formula	symmetry	system	functional	remark	surface formation energy [J/m2]
orthorhombic MgRb2HF3	Immm, No. 71	(100) surface plane, 8.1 Å thick film	HISS+SOC	doubtful: it includes the strain energy of another functional's geometry	0.34
tetragonal RhCaSb2	P4/nmm, No. 129	(100) surface plane, 8.6 Å thick film	PET-OMat-S (machine-learned potential)	-	0.55
tetragonal Be2BaN2	I4/mcm, No. 140	(101) surface plane, 9.3 Å thick film	r2SCAN+rVV10	doubtful: it includes the strain energy of another functional's geometry	1.16
monoclinic Sb3Te2Se2	C2/m, No. 12	(001) surface plane, 14.3 Å thick film	r2SCAN+D3(BJ)-ATM	doubtful: it includes the strain energy of another functional's geometry	0.24
orthorhombic Cd3Mg2Te5	Imm2, No. 44	(100) surface plane, 6.9 Å thick film	r2SCAN	-	0.34
tetragonal CuNiLaSi2	I-4m2, No. 119	(100) surface plane, 6.1 Å thick film	HISS	doubtful: it includes the strain energy of another functional's geometry	1.63
tetragonal SrHN	I4mm, No. 107	(110) surface plane, 15.9 Å thick film	HSE06	-	0.19
hexagonal In3Ir2Sc3	P-62m, No. 189	(10-10) surface plane, 6.4 Å thick film	r2SCAN+D3(BJ)-ATM+SOC	doubtful: it includes the strain energy of another functional's geometry	1.84
tetragonal Ni4TaP2	P42/mnm, No. 136	(001) surface plane, 3.5 Å thick film	PBEsol	-	2.20
tetragonal GaRu2W	P4/mmm, No. 123	(110) surface plane, 8.4 Å thick film	HSE06	doubtful: it includes the strain energy of another functional's geometry	2.48
trigonal Pt2LaSrAs2	P-3m1, No. 164	(11-20) surface plane, 4.3 Å thick film	r2SCAN	-	1.00
MoSi2-type PdTi2	-	(101) surface plane, 8.8 Å thick film	r2SCAN	-	2.22